Simulation summary

Measurements on LaAl2 (Fd-3m) find a = 8.18 Å (C15 (Cu2Mg type), diffraction) and a density of 4.74 g/cm³ (X-ray density). cubic Laves phase lanthanum dialuminide was studied in DFT (r2SCAN), where its lattice constant a equals 8.125 angstrom, its ρ equals 4.777 g/cm³, its average nearest-neighbour interatomic distance equals 3.038 angstrom and its mean interatomic distance between lanthanum and its 16 nearest neighbouring atoms equals 3.406 angstrom.

Within DFT (PBEsol), Eu2Zn4Si3Ge in Amm2 is found to have a lattice constant a of 5.887 angstrom, a length of lattice vector b of 5.890 angstrom, a unit-cell parameter c of 10.27 angstrom, a ρ of 6.739 g/cm³, an average nearest-neighbour interatomic distance of 2.573 angstrom and a mean interatomic distance between europium and its 16 nearest neighbouring atoms of 3.240 angstrom.

Ti2Au in I4/mmm was studied in DFT (r2SCAN), where its lattice constant a equals 3.014 angstrom, its unit-cell parameter c equals 11.22 angstrom, its ρ equals 9.541 g/cm³, its average nearest-neighbour interatomic distance equals 2.825 angstrom and its mean interatomic distance between gold and its 12 nearest neighbouring atoms equals 2.901 angstrom.

Within DFT (PBEsol), CrFeSi2 in Fm-3m is found to have a lattice constant a of 5.587 angstrom, a ρ of 6.247 g/cm³, an average nearest-neighbour interatomic distance of 2.419 angstrom and a mean interatomic distance between silicon and its 8 nearest neighbouring atoms of 2.419 angstrom.

Within HSE06+D3, a sheet of NbS2H is found to have a lattice constant a of 3.299 angstrom and an out-of-plane distance between the outermost atoms of 3.244 angstrom.

YNi2Ge2 in P4/nmm was studied in DFT (r2SCAN), where its lattice constant a equals 4.053 angstrom, its unit-cell parameter c equals 9.590 angstrom, its ρ equals 7.413 g/cm³, its average nearest-neighbour interatomic distance equals 2.502 angstrom and its mean interatomic distance between germanium and its 4 nearest neighbouring atoms equals 2.364 angstrom.

Within DFT (PBEsol), Au4Ni in I4/mmm is found to have a lattice constant a of 2.894 angstrom, a unit-cell parameter c of 18.67 angstrom, a ρ of 17.98 g/cm³, an average nearest-neighbour interatomic distance of 2.721 angstrom and a mean interatomic distance between gold and its 12 nearest neighbouring atoms of 2.840 angstrom.

A sheet of Te2Se (two layers, parallel, Te over Se) was studied in HSE06+D3, where its lattice constant a equals 4.032 angstrom, its average nearest-neighbour interatomic distance equals 2.862 angstrom, its out-of-plane distance between the outermost atoms equals 10.60 angstrom and its spacing d between monolayer centers in the bilayer equals 7.183 angstrom.

GeSeS in Pc (1/1 superlattice) was studied in HSE06+D3 (remark: doubtful: two programs disagree under rev-vdW-DF2), where its lattice constant a equals 6.586 angstrom, its length of lattice vector b equals 8.367 angstrom and its cell angle beta (conventional cell) equals 103.0 °.

Measurements on TaCo2 (Fd-3m) find a = 6.72 Å (β, C15 Cu2Mg type, high-temperature phase). Measurements on TaCo2 (α, MgZn2 type, P63/mmc) find a density of 12.73 g/cm³ (X-ray density, X-ray diffraction). TaCo2 in Fd-3m was studied in DFT (PBEsol), where its lattice constant a equals 6.638 angstrom, its ρ equals 13.57 g/cm³, its average nearest-neighbour interatomic distance equals 2.482 angstrom and its mean interatomic distance between tantalum and its 16 nearest neighbouring atoms equals 2.783 angstrom.

Experimentally, NaTmS2 (R-3m) has a = 3.915, c = 19.88 Å (α-NaFeO2 type, X-ray diffraction). NaTmS2 in R-3m was studied in DFT (PBEsol), where its lattice constant a equals 3.910 angstrom, its unit-cell parameter c equals 19.60 angstrom, its ρ equals 4.918 g/cm³, its average nearest-neighbour interatomic distance equals 2.741 angstrom and its mean interatomic distance between sulfur and its 6 nearest neighbouring atoms equals 2.789 angstrom.